Computed values

A defect pair of substitutional nitrogen on the oxygen site and substitutional tin on the silicon site (NO–SnSi) in quartz (silica) [P3<sub>2</sub>21] (charge 0, C1 symmetry, local vibrational mode: the only one, mainly a stretch of Si-N, in a phonon gap) was studied in HSE06 at r2SCAN's lattice (remark: its lab check passed, but had no case like this), where its harmonic wavenumber equals 961 1/cm.

Within rev-vdW-DF2, the band of the Mo-Cl stretch of Cl bonded to Mo (2 modes per cell) at the reacting site after the step O-H* + MoCl5 → O-MoCl4* + HCl on hydroxyl-covered (0001) face of alpha-Al<sub>2</sub>O<sub>3</sub> with 15.3 bridged OH groups/nm² (in-plane cell area of 1.4 nm²) (remark: the product may have lower forms) is found to have a mean internuclear distance r of the bonds taking part in the stretch of 2.342 Å.

Within r²SCAN, a Zn atom (bonded to 5 O; 3.77 Å from the defect) at interstitial H (charge +1; as a hydroxyl; nearest metals Zn at 2.5 Å, Zn at 2.6 Å, Zn at 2.6 Å, In at 2.7 Å and In at 3.2 Å) in amorphous InGaZnO<sub>4</sub> with a low mass density of 5.24 g cm⁻³ (remark: not checked against measurements; a learned potential made the glass; includes a lasting rearrangement of the glass; without the cell's charged background, about 0.2 eV higher per unit of positive charge; with the core hole its sign may differ) is found to have an initial-state ΔBE(Zn 1s) vs. the Zn mean in the defect-free film of 0.14 eV and a Zn 1s BE shift (initial state only, same atom, defective minus pristine) of 0.09 eV.

Within ωB97M-V//ωB97X-D3(BJ), gaseous GaMe(NCO) (name: (isocyanato)(methyl)gallium) is found to have a cation relaxation energy (E<sub>relaxed</sub> − E<sub>neutral</sub> geometry) of -1.16 eV and an anion relaxation energy (E<sub>relaxed</sub> − E<sub>neutral</sub> geometry) of -0.48 eV.

C2/m β-Ga<sub>2</sub>O<sub>3</sub> as a free-standing (001) film of 6 cation layers (indexed on a 12.2 × 3.0 × 5.8 Å cell, 2×1 cell, with 1 × (O replaced by 2 Cl) on each face per 37 Å² cell) was studied in r2SCAN+rVV10 (remark: not checked against measurements; rough), where its singlet-to-triplet excitation energy equals 3.4 eV.

Within GGA-PBEsol, La<sub>3</sub>B<sub>2</sub>N<sub>4</sub> [Immm] (relaxed using the r2SCAN functional, a the shortest axis and c the longest) is found to have a Sharvin conductance per unit area through the (111) plane of 0.195 ×10¹⁵ S/m².

Within RPBE at r2SCAN's lattice, a hydrogen interstitial (H<sub>i</sub>) in 4H-silicon carbide [P6<sub>3</sub>mc] (4H polytype, charge +1, Cs symmetry, local vibrational mode: the highest of 3, mainly a stretch of C-H) is found to have a harmonic wavenumber of 2668 1/cm.

gaseous MoMeF5⁺ (doublet, rearranged, cation of: pentafluoro(methyl)molybdenum) was studied in ωB97X-D3(BJ), where its R_Mo–C equals 3.378 Å and its d<sub>min</sub>(Mo–F) equals 1.772 Å.

A defect pair of a lattice vacancy and a hydrogen interstitial (Va<sub>Si</sub>–H<sub>i</sub>) in diamond cubic silicon (charge 0, spin 1/2, about Cs symmetry, nucleus: Si with 4 Si at 2.36 Å, 3.8 Å from the atom with the most spin) was studied in PBEsol on HSE06 geometries (remark: the isotropic part lacks core polarization), where its ²⁹Si isotropic hf coupling (A<sub>xx</sub> + A<sub>yy</sub> + A<sub>zz</sub>)/3 equals -22.4 MHz and its silicon-29 dipolar hyperfine coupling constant (A∥ − A<sub>iso</sub>)/2 equals -4.38 MHz.

Within r2SCAN+rVV10, antipolar orthorhombic (Pbca) HfO2 with Ca on 3.12% of the cation sites and compensating vacancies on 1.56% of the O sites (clamped to the polar phase's (001) plane at 0% biaxial strain, in its own lowest orientation, one quasi-random Hf31CaO63 cell) (remark: not checked against measurements) is found to have a shortest edge length of the pseudo-cubic unit cell of 5.021 Å, a b<sub>pc</sub> (a<sub>pc</sub> ≤ b<sub>pc</sub> ≤ c<sub>pc</sub>) of 5.057 Å and a longest pseudocubic lattice constant of 5.235 Å.

Zr<sub>5</sub>Sb<sub>3</sub>As [P6<sub>3</sub>/mcm] (r²SCAN geometry) was studied in HSE06 + Boltzmann transport with a constant mean free path (remark: not checked against measurements), where its orbital MR (B ⊥ I, Bλ = 100 T nm, three-axis average) equals 4.9 %, its orbital MR (B ⊥ I, Bλ = 1000 T nm, three-axis average) equals 98 %, its longitudinal orbital MR ratio [ρ(B) − ρ(0)]/ρ(0) at Bℓ = 100 T nm, three-axis mean equals 2.9 % and its longitudinal orbital MR ratio [ρ(B) − ρ(0)]/ρ(0) at Bℓ = 1000 T nm, three-axis mean equals 34 %.

the orthorhombic antipolar polymorph of HfO<sub>2</sub> with Pbca symmetry (epitaxially strained to the (011) plane of the polar phase at -2% biaxial strain, in its own lowest-energy orientation) was studied in HSE06 on r2SCAN+rVV10 geometries (remark: not checked against measurements), where its ΔE vs. polar Pca21 film equals -19.4 meV per formula unit.

A surface Ti atom (bonded to 5 N, and to Cl of the adsorbate; 0.1 Å below the adsorbate-free surface's top heavy atom) beside intact adsorbed AlMe2Cl on bare TiN(100) (coverage 0.86 per nm²) was studied in PBEsol ΔSCF on r2SCAN+rVV10 geometries (remark: its lab check passed, but had no case like this), where its Ti 2p3/2 BE shift from the substrate signal equals 0.07 eV.

Within HSE06-D3//r2SCAN+rVV10, NH2 adsorbed on hydroxylated monoclinic ZrO2(-111), with 4.5 bridging OH per nm² (coverage 0.75 per nm², intact) (remark: not checked against measurements) is found to have a ΔE<sub>ads</sub> (negative means binding) of -1.00 eV.

Within r2SCAN (VASP), S replacing Ge at the coherent twin interface with (111) twin plane in germanium [Fd-3m] (defect charge of 0) is found to have a Bader charge of S at the site nearest the fault plane of -0.8 e, a d<sub>min</sub>(S–Ge) at the site closest to the fault plane of 2.368 Å, a S off-site displacement (site nearest the fault plane) of 1.07 Å, a net atomic charge of S from Bader analysis, far from the fault of -0.8 e, a minimum S–Ge distance far from the fault plane of 2.386 Å and a S off-site displacement (far from the fault plane) of 1.05 Å.

Within LDA, the 8-formula-unit perovskite SrHfO<sub>3</sub> cell containing 2 Al in place of Hf and 1 vacant O site (lowest arrangement found, stress-free, space group Amm2, pseudocubic axes a ≤ b ≤ c) (remark: not checked against measurements; includes local shifts around the defects) is found to have an average polar shift of Hf in the a direction of 0.005 Å, an average polar displacement of Hf along b of 0.005 Å, a polar displacement parallel to c averaged over hafnium sites of 0.000 Å and an ionic contribution to the polarization based on formal charges of 0.6 μC/cm2.

Within PBEsol on r2SCAN+rVV10 geometries, TiO<sub>2</sub> anatase ((001) film strained 50% of the way to the lattice of LaNiO3, space group I41/amd, the ideal anatase cell's axes a ≤ b) (remark: not checked against measurements) is found to have a mean Born dynamical charge of titanium in the a direction of 6.55 e, a site-averaged b-axis Born effective charge of titanium of 6.55 e, a Born effective charge along c averaged over all Ti ions of 5.76 e, a mean Born dynamical charge of oxygen in the a direction of -3.27 e, a site-averaged b-axis Born effective charge of oxygen of -3.27 e and a Born effective charge along c averaged over all O ions of -2.88 e.

the reaction CC(O)O* → CCO* + O* on Cu(111) was studied in RPBE//rev-vdW-DF2 (remark: not checked against measurements), where its reaction energy for separately adsorbed reactants and products equals -0.78 eV.

Within binary-encounter-Bethe (BEB) theory on Hartree-Fock orbitals with an ωB97M-V threshold, gaseous SbHBr2 (name: dibromohydridoantimony) (remark: not checked against measurements) is found to have a total electron ionization cross section at 10 eV of 0.0446 Å², a total electron ionization cross section at 12 eV of 0.680 Å², a total electron ionization cross section at 15 eV of 2.87 Å², a total electron ionization cross section at 20 eV of 6.25 Å², a total electron ionization cross section at 30 eV of 10.2 Å² and a total electron ionization cross section at 50 eV of 12.6 Å².

The reaction Ru(cymene)(chd) → C16H21Ru* + H* (by C-H scission; Ru(cymene)(chd) = (1,3-cyclohexadiene)(p-cymene)ruthenium) on clean (0001) facet of Ru (A = 1.01 nm² per cell) was studied in r2SCAN+rVV10 (remark: this method missed its lab check on barriers; a higher saddle may lie on the way; crowded by its periodic images), where its transition-state energy relative to the separated reactants equals -2.37 eV.

Within optB88-vdW//rev-vdW-DF2, the reaction Rh(C2H4)2(Cp)* → Rh(cyclo[CCHCHCHCH])(C2H4)2* + H* on Rh(111) precovered with 5.7 NH per nm² (in-plane cell area 1.57 nm²) (remark: the same calculation in rev-vdW-DF2 missed its lab check on clean surfaces' barriers) is found to have a barrier height from the adsorbed reactant to the transition state of 0.98 eV.

Within RPBE//rev-vdW-DF2, an adlayer of CN on Al-terminated γ-TiAl(110) (in-plane cell area 1.37 nm²) (remark: not checked against measurements) is found to have an average formation energy per adsorbate at a coverage of 0.7 nm⁻², relative to gas-phase CH<sub>4</sub>, NH<sub>3</sub> and H<sub>2</sub> of 2.17 eV and an average formation energy per adsorbate at a coverage of 2.9 nm⁻², relative to gas-phase CH<sub>4</sub>, NH<sub>3</sub> and H<sub>2</sub> of 2.03 eV.

Within harmonic transition-state theory on RPBE//rev-vdW-DF2, the reaction Ni(CH3CH(CH3)NC(CH3)NC(CH3)CH3)(iPr-amd)* → Ni(iPr-amd)* + CH3CH(CH3)NC(CH3)NC(CH3)CH3* on Al/Ni-terminated NiAl(110) (iPr-amd: N,N'-diisopropylacetamidinate) is found to have a log10 k<sub>fwd</sub> (s⁻¹) at 200 °C of 8.0, a log10 k<sub>fwd</sub> (s⁻¹) at 300 °C of 9.1, a log10 k<sub>fwd</sub> (s⁻¹) at 400 °C of 10.0 and a common logarithm of the rate constant of the back reaction in s⁻¹ per site, at 300 °C and unit coverages of -1.8.

Bis(tert-butylimido)bis(dimethylamido)molybdenum adsorbed on model native oxide of W: a-WO<sub>3</sub>, 4.1 OH nm⁻² (A = 1.46 nm² per cell) was studied in transition-state theory on optB88-vdW//r2SCAN+rVV10 (remark: not checked against measurements; one patch of a glass that a learned potential made), where its E<sub>a</sub>(molecular desorption, 250 °C) in the Arrhenius rate law equals 1.54 eV, its log10(k<sub>des</sub>/s⁻¹) for molecular desorption at 150 °C equals 3.4, its log10(k<sub>des</sub>/s⁻¹) for molecular desorption at 250 °C equals 6.9, its log10(k<sub>des</sub>/s⁻¹) for molecular desorption at 350 °C equals 9.3 and its log10(k<sub>des</sub>/s⁻¹) for molecular desorption at 450 °C equals 11.0.